First-principles data

DFT-PBEsol run on tetragonal Ag3Ba2S2Se2 in I4/mmm, (100) surface plane, 7.1-Å-thick slab (remark: doubtful) finished: density of states within about 0.2 eV of the Fermi energy = 0.281 states/eV per atom
r2SCAN+D3(BJ) run on monoclinic RhSnY2 in P21/m, (100) surface plane, 17.4-Å-thick slab finished: density of states within about 0.2 eV of the Fermi energy = 0.628 states/eV per atom
DFT-HSE06 run on orthorhombic Ni7Pt3 in Pmm2, (110) surface plane, 6.3-Å-thick slab (remark: doubtful: the cells may be in different spin or electronic states, so their differences needn't come from the stated change) finished: density of states within about 0.2 eV of the Fermi energy = 0.303 states/eV per atom, spin polarization near E_F = -20.38 %, maximum site-projected spin moment = 1.429 Bohr magnetons
TASK run on monoclinic Hf2MoSi2Ti in P21/m, (100) surface plane, 13.8-Å-thick slab finished: density of states within about 0.2 eV of the Fermi energy = 0.451 states/eV per atom
DFT-r2SCAN run on orthorhombic Au3Sn2 in Fdd2, (010) surface plane, 3.5-Å-thick slab finished: density of states within about 0.2 eV of the Fermi energy = 0.484 states/eV per atom
DFT-PBEsol run on monoclinic FeSc4Te in C2/c, (001) surface plane, 10.1-Å-thick slab finished: density of states within about 0.2 eV of the Fermi energy = 1.058 states/eV per atom
BEEF-vdW run on tetragonal Pd4RuSc5 in P4/mmm finished: density of states within about 0.2 eV of the Fermi energy = 0.550 states/eV per atom
mTASK run on LaRhNiSi2 in I-4m2 finished: density of states within about 0.2 eV of the Fermi energy = 0.778 states/eV per atom
r2SCAN+rVV10 run on monoclinic GeSi3TiZr in C2 finished: density of states within about 0.2 eV of the Fermi energy = 0.337 states/eV per atom
DFT-PBEsol run on cubic PuSb (plutonium monoantimonide) in Fm-3m, (001) surface plane, 6.1-Å-thick slab finished: density of states within about 0.2 eV of the Fermi energy = 5.055 states/eV per atom, spin polarization near E_F = 96.62 %, maximum site-projected spin moment = 4.949 Bohr magnetons
DFT-HSE06 run on tetragonal NiRhTaZn in I-4m2, (100) surface plane, 3.9-Å-thick slab finished: density of states within about 0.2 eV of the Fermi energy = 0.399 states/eV per atom
DFT-HSE06 run on orthorhombic Al3PtTaTi in Amm2, (010) surface plane, 11.6-Å-thick slab finished: density of states within about 0.2 eV of the Fermi energy = 0.388 states/eV per atom
DFT-r2SCAN run on Ti4RuAlN2 in P-6m2, (11-20) surface, 4.4 Å film finished: density of states within about 0.2 eV of the Fermi energy = 0.725 states/eV per atom
DFT-PBEsol run on Ag3In3Mg, (0001)-oriented film, thickness ≈ 11 Å, indices referred to the ordered cell, Zn substituted for the outermost In finished: density of states within about 0.2 eV of the Fermi energy = 0.436 states/eV per atom
BEEF-vdW run on Ta5Pd in Cmmm, (010) surface, 20.2 Å film finished: density of states within about 0.2 eV of the Fermi energy = 1.029 states/eV per atom
DFT-HSE06 run on monoclinic AgBiNi3Sn2 in Cm, (010) surface plane, 10.4-Å-thick slab finished: density of states within about 0.2 eV of the Fermi energy = 0.427 states/eV per atom
DFT-r2SCAN run on MnSn2Y6, (10-10)-oriented film, ~14 Å thick, indexed on the ordered crystal's axes finished: density of states within about 0.2 eV of the Fermi energy = 0.657 states/eV per atom, spin polarization near E_F = 37.38 %, maximum site-projected spin moment = 3.516 Bohr magnetons
vdW-DF-cx run on tetragonal Pt4V in I4/m, (101) surface plane, 9.8-Å-thick slab finished: density of states within about 0.2 eV of the Fermi energy = 1.146 states/eV per atom
DFT (LDA) run on orthorhombic CaYZn4 in Immm, (100) surface plane, 8.8-Å-thick slab finished: density of states within about 0.2 eV of the Fermi energy = 0.881 states/eV per atom
DFT-HSE06 run on CrAl3 in P63/mmc, (0001) surface, 9.1 Å film finished: density of states within about 0.2 eV of the Fermi energy = 0.336 states/eV per atom, spin polarization near E_F = -37.04 %, maximum site-projected spin moment = 3.624 Bohr magnetons
vdW-DF run on orthorhombic Ir2Pt in Cmcm finished: density of states within about 0.2 eV of the Fermi energy = 1.203 states/eV per atom
r2SCAN+SOC run on tetragonal CHf2In2Ti4 in I4/mmm, (101) surface plane, 4.9-Å-thick slab finished: density of states within about 0.2 eV of the Fermi energy = 1.281 states/eV per atom
DFT-HSE06 run on orthorhombic BaGe2Ru2 in Fddd, (100) surface plane, 6.3-Å-thick slab finished: density of states within about 0.2 eV of the Fermi energy = 0.306 states/eV per atom
DFT-PBEsol run on orthorhombic CuPd2Zr in Pmmn, (100) surface plane, 4.6-Å-thick slab finished: density of states within about 0.2 eV of the Fermi energy = 0.508 states/eV per atom
DFT-HSE06 run on orthorhombic HfRuSi in Pnma, (100) surface plane, 9.5-Å-thick slab finished: density of states within about 0.2 eV of the Fermi energy = 0.475 states/eV per atom
r2SCAN+SOC run on trigonal Mo4Nb3W2 in P-3m1 (remark: doubtful) finished: density of states within about 0.2 eV of the Fermi energy = 0.509 states/eV per atom
DFT-r2SCAN run on tetragonal Co2FePt in P4mm, (110) surface plane, 3.7-Å-thick slab finished: density of states within about 0.2 eV of the Fermi energy = 0.750 states/eV per atom, spin polarization near E_F = -60.76 %, maximum site-projected spin moment = 3.178 Bohr magnetons
DFT-r2SCAN run on TiMoSi4 in C2/m, (001) surface, 21.2 Å film finished: density of states within about 0.2 eV of the Fermi energy = 0.469 states/eV per atom
DFT (LDA) run on V2MoCr in P4/mmm, (110) surface, 8.4 Å film finished: density of states within about 0.2 eV of the Fermi energy = 1.057 states/eV per atom
DFT-r2SCAN run on orthorhombic CaGaPdSr in Amm2, (010) surface plane, 10.9-Å-thick slab finished: density of states within about 0.2 eV of the Fermi energy = 0.626 states/eV per atom
DFT-PBEsol run on Nb3V4Sn2 in P-3m1 finished: density of states within about 0.2 eV of the Fermi energy = 1.115 states/eV per atom, modulus of rigidity (Hill average) = 57.37 GPa, E_VRH = 155.1 GPa, elastic tensor component C11 = 254.7 GPa, elastic tensor component C12 = 154.4 GPa, elastic tensor component C13 = 111.8 GPa
optB88-vdW run on tetragonal Fe2GaTi3 in P4/mmm finished: density of states within about 0.2 eV of the Fermi energy = 0.684 states/eV per atom